Computed values

RhAl deposition on RhAl(110) (Al/Rh termination) by thermal ALD with successive [RhCl(CO)2]2, Al(CH3)2Cl and H2 exposures, doses: 10 Pa for 2 s then 100 Pa for 10 s then 100 Pa for 10 s, with 5 s purges | a mean-field microkinetic model on optB88-vdW//rev-vdW-DF2 (worse than guessing on published processes) (remark: this model missed its lab check; growth from the precursor alone may be false; the model has no sink for the precursor's carbon, so any that stays limits growth; unlimited, CVD-like growth from an endless supply of gas; the amount may depend on the film's assumed reach) | net growth per cycle of aluminum at a deposition temperature of 300 °C 44 atoms/nm² | net growth per cycle of rhodium at a deposition temperature of 300 °C 44 atoms/nm² | net growth per cycle of aluminum at a deposition temperature of 400 °C 150 atoms/nm² | net growth per cycle of rhodium at a deposition temperature of 400 °C 150 atoms/nm²
thermal ALD of Al3Ta on Al-terminated Al3Ta(110) from TaI5, then AlH(CH3)2, doses: 10 Pa for 2 s then 100 Pa for 10 s, with 5 s purges | a mean-field microkinetic model on rev-vdW-DF2 (worse than guessing on published processes) (remark: this model missed its lab check; growth from the precursor alone may be false; by-products leave only because the model's crowding weakens their binding; the cycles deposit an excess of the co-reactant's metal, off the film's composition; the amount may depend on the film's assumed reach; the co-reactant alone keeps depositing its own metal) | net growth per cycle of aluminum at a deposition temperature of 300 °C 390 atoms/nm² | net growth per cycle of tantalum at a deposition temperature of 300 °C 2.4 atoms/nm² | net growth per cycle of aluminum at a deposition temperature of 400 °C 21000 atoms/nm² | net growth per cycle of tantalum at a deposition temperature of 400 °C 10 atoms/nm²